DFT results

Nb5Mn [Cmmm] was studied in LDA, where its theoretical E_gap equals 0.00 eV.

CoNi3Se2S2 [P-42m] ((2,2) superlattice) was studied in HSE06 (remark: doubtful), where its theoretical E_gap equals 0.00 eV.

Hg2BiSbAs2 [Pc] (2 + 2 superlattice) was studied in HSE06, where its theoretical E_gap equals 0.00 eV.

ordered AlSe0.5S0.5 [Cmmm] ((1,1) superlattice) was studied in r²SCAN, where its theoretical E_gap equals 0.68 eV.

Within HSE03, an atomically thin sheet of InSb2Se is found to have a theoretical E_gap of 0.00 eV.

ordered BaTa0.5Nb0.5O3 [Pmma] ((2,2) superlattice) was studied in BEEF-vdW, where its theoretical E_gap equals 0.00 eV.

Within HSE06, Pd2NiPtSi2 [P-4m2] ((1,1) superlattice) is found to have a theoretical E_gap of 0.00 eV.

Experiment gives AuCu3 (Fm-3m) a band gap of 0 eV (a metal, no gap). AuCu3 [I4/mmm] was studied in BEEF-vdW, where its theoretical E_gap equals 0.00 eV.

Within DD-RSH-CAM, Bi2VSbO8 [I-4] ((1,1) superlattice) is found to have a theoretical E_gap of 4.18 eV.

Sc3Ru2Fe [Cmmm] was studied in r²SCAN, where its theoretical E_gap equals 0.00 eV.

ordered Sr0.5Ca0.5MoO4 [I-4] ((1,1) superlattice) was studied in HSE06, where its theoretical E_gap equals 5.04 eV.

Within HSE06, BaLa2O2 [I4/mmm] is found to have a theoretical E_gap of 0.00 eV.

Within PBEsol, Rb2KCu3AsP [R3m] is found to have a theoretical E_gap of 1.32 eV.

CoNiSi2 [Pmm2] ((3,3) superlattice) was studied in HSE06, where its theoretical E_gap equals 0.00 eV.

ordered Hf0.5Zr0.5NiAuSi2 [P-4m2] ((1,1) superlattice) was studied in WC, where its theoretical E_gap equals 0.00 eV.

Zn2Si [Fm-3m] was studied in MN12-SX, where its theoretical E_gap equals 0.00 eV.

Sc2InS [P6_3/mmc] was studied in r²SCAN, where its theoretical E_gap equals 0.00 eV.

Within r2SCAN+rVV10, beta-V2N [P-31m] is found to have a theoretical E_gap of 0.00 eV.

Within HSE06, orthorhombic Ti3Sn is found to have a theoretical E_gap of 0.00 eV.

Within LAK, ScTi3P2 [I4mm] is found to have a theoretical E_gap of 0.00 eV.

LaCd3 [Fm-3m] was studied in HISS, where its theoretical E_gap equals 0.00 eV.

ZrGeO4 [I41/amd] was studied in PBEsol, where its theoretical E_gap equals 4.27 eV.

CoSi [Pmmn] was studied in HSE06, where its theoretical E_gap equals 0.00 eV.

ordered Ta0.5Nb0.5Pd3 [Pmm2] ((1,1) superlattice) was studied in HSE06, where its theoretical E_gap equals 0.00 eV.

Within HSE06, SnZnTe2 [P6_3mc] is found to have a theoretical E_gap of 0.58 eV.

Within PBEsol, Zn2In2As2SeS [Pm] (1 + 1 superlattice) is found to have a theoretical E_gap of 0.00 eV.

ordered Hf0.5Zr0.5CuGa [P-6m2] ((2,2) superlattice) was studied in HSE06, where its theoretical E_gap equals 0.00 eV.

Within HSE06, LaNiCu2 [R3m] is found to have a theoretical E_gap of 0.00 eV.

Within r²SCAN, Sc2AsBi [R-3m] is found to have a theoretical E_gap of 0.00 eV.

Within HSE06, DyCuOSe [P4/nmm] (remark: doubtful) is found to have a theoretical E_gap of 2.47 eV.

Within PBEsol, Hf4Ga2BC [R3m] ((2,2) superlattice) is found to have a theoretical E_gap of 0.00 eV.

BaCaZrPbO6 [Cm] (1 + 1 superlattice) was studied in AM05, where its theoretical E_gap equals 2.23 eV.